Computed values

We ran WC on the (001) AlPO4 surface [P21] (slab thickness = 4.5 Å) (remark: doubtful: it includes the strain energy of another functional's geometry) and found that its surface formation energy is 0.4 J/m². We ran DFT (PBEsol) on a neutral La-on-Sr antisite in Sr2LaRuO6 [R-3] (30-atom cell, from the pure elements) (remark: not the ground state) and found that its E_f is -1.7 eV. When hafnium on the titanium site in TiTaNbC3 [P3m1] (1 out of 4) is calculated with WC, the mean density of states in a window of roughly ±0.4 eV centred on EF is 0.328 states/eV per atom. When Ge2Sb2Se5 [P-3m1] is calculated with r2SCAN+rVV10, the cell length a is 3.997 Å, the c is 16.19 Å, the mass density is 5.811 g/cm^3, the average nearest-neighbor distance is 2.791 Å and the mean spacing of neighbouring layers is 16.19 Å. When CeCu2Ge2 [I4/mmm] is calculated with DFT (r2SCAN) (remark: doubtful), the mean density of states in a window of roughly ±0.2 eV centred on EF is 1.196 states/eV per atom and the spin polarization ratio near the Fermi energy is 78.25 %. We ran DFT (PBE) on the (11-20) ZnHgSSe surface [P3m1] (slab thickness = 4.1 Å) and found that its surface formation energy is 0.1 J/m². When Sc2TaVO8 [I-4] is calculated with LDA+U, the V/N is 10 Å³/atom. We ran HSE06@PBE on a sheet of WMoS2Se2 [Cm] (5 layers) and found that its conduction band minimum below the vacuum level is 3.7 eV. When a neutral tin vacancy (next to 4 Ge) in SnGeSi [P3m1] (24-atom cell, μi = μi(pure element)) is calculated with WC (remark: doubtful: it includes the strain energy of another functional's geometry), the E_f is 2.3 eV. When a neutral Bi vacancy (next to 3 Bi and 3 Se) in laitakarite (Bi4Se3) [R-3m] (under +0.8% of biaxial strain in the (0001) plane, 28-atom cell) is calculated with optB88-vdW, the calculated E_LUMO − E_HOMO is 0.000 eV. When a neutral Sb vacancy (next to 1 Ga and 3 In) in InGaPSb [R3m] (32-atom cell) is calculated with DFT (LDA) (remark: doubtful), the total spin magnetic moment of the cell is 0.299 μ_B and the maximum local spin moment is 0.028 μ_B. We ran SCAN on the (111) diamond cubic Si surface [Fd-3m] (H-terminated 9.4 Å slab) and found that its excess energy per unit surface area vs. the bulk and free H2 molecules is 0.111 J/m². We ran DFT (PBE) on GeSi2N4 [Pm] and found that its calculated largest eigenvalue gap in the neighborhood of the Fermi level is 3.752 eV and its calculated E_LUMO − E_HOMO is 3.752 eV. We ran DFT (PBEsol) on P substituting for As in rhombohedral NaAsF6 [R-3] (1 in 4) and found that its cell length a is 5.309 Å, its c is 14.06 Å, its average bond length at the dopant site (6 nearest neighbors) is 1.634 Å and its change in average atomic volume is -0.652 %. When a (110) slab of V2CB (~8 Å thick ({100} of the parent cubic lattice), outermost V replaced by Cr) is calculated with DFT (PBEsol), the work function Φ is 4.9 eV. When the (001) TiSiGe surface [P2/c] (slab thickness = 9.0 Å) is calculated with DFT (r2SCAN), the work function Φ is 4.8 eV. We ran PBEsol+D3(BJ) on a neutral selenium-on-cadmium antisite (next to 3 Se and 1 Te) in Cd3Se2Te [Cmc21] (36-atom cell, μi = μi(pure element)) (remark: doubtful: it includes the strain energy of another functional's geometry) and found that its E_f is 2.3 eV. Measurements on ZrC (Fm-3m) find a = 4.693 Å (fcc) and a density of 6730 kg/m³. When rock-salt ZrC [Fm-3m] is calculated with DFT (PBEsol), the cell length a is 4.669 Å, the mass density is 6.737 g/cm^3, the average nearest-neighbor distance is 2.334 Å and the closest atom–atom distance is 2.334 Å. When the (100) Zr4TiC5 surface [C2/m] (slab thickness = 9.5 Å) is calculated with DFT (PBE), the average nearest-neighbor distance is 2.171 Å, the film thickness (nucleus to nucleus) is 8.229 Å and the closest atom–atom distance is 1.988 Å. When the (010) Nb2WVO8 surface [Cmm2] (slab thickness = 6.8 Å) is calculated with DFT (r2SCAN) (remark: not the ground state; doubtful), the density of states at the Fermi energy is 0.221 states/eV per atom. We ran DFT (r2SCAN) on molybdenum on the zirconium site in Hf3ZrN4 [P4/mmm] (1 out of 4) and found that its cell length a is 3.192 Å, its c is 9.040 Å, its average bond length at the dopant site (6 nearest neighbors) is 2.285 Å and its change in average atomic volume is -0.955 %. We ran DFT (PBE) on ScInO3 [R32] (remark: doubtful) and found that its mh* (harmonic average over directions) is 1.529 mₑ. When the (010) CrFeTe2 surface [Imm2] (slab thickness = 5.7 Å) is calculated with AM05, the work function Φ is 4.5 eV. We ran DFT (r2SCAN) on Ga2BiSe4 [P4/nnc] and found that its cell length a is 7.872 Å and its c is 12.64 Å.